Calculated properties

1. wurtzite gallium(III) nitride, silicon replacing gallium adjacent to a nitrogen interstitial, charge +1, spin 1/2, about Cs symmetry, nucleus: Ga with 4 N at 1.90 to 1.92 Å, 1.9 Å from the atom with the most spin, mean of 2 alike: PBEsol on HSE06 geometries (remark: the isotropic part lacks core polarization) Fermi contact term for ⁶⁹Ga -67.6 MHz, b(⁶⁹Ga) (axial hf term, A∥ = a + 2b) -1.48 MHz